Calculated properties

At the DFT-r2SCAN level, P solute atom at the [001] symmetric tilt Σ5 (210) grain boundary in face-centred cubic Rh (lowest-energy interstitial site, one solute atom per 0.81 nm²) (remark: this method missed its lab check) shows a segregation energy from a substitutional site in bulk Rh (negative if bound) of -1.89 eV.